{"formula": "monoclinic AuBaBiTe3", "sg": "P2_1/m", "xc": "r2SCAN+rVV10", "ΔE_f [eV per atom]": -0.79}
{"formula": "hexagonal Hf3Zr4", "sg": "P6_3/m", "xc": "r2SCAN", "ΔE_f [eV per atom]": 0.01}
{"formula": "monoclinic C15H20N2O2", "sg": "C2", "xc": "r2SCAN+rVV10", "ΔE_f [eV per atom]": -0.18}
{"formula": "trigonal Cl7PoTi3", "sg": "P3m1", "xc": "r2SCAN+U+rVV10", "ΔE_f [eV per atom]": -1.65}